DFT results

When hexagonal MoN2 [P-6m2, no. 187] is calculated with r2SCAN+rVV10, the magnetization M is 0.00 μB/atom.
When pyrochlore NaO3Sb is calculated with r2SCAN, the theoretical density is 4.74 g cm⁻³, the decomposition energy (negative if stable) is 40 meV/atom and the atomization energy per atom is 4.18 eV/atom. Experiment gives NaO3Sb (R-3) a density of 4.8 g/cm³ (powder, commercial grade, about 95% pure).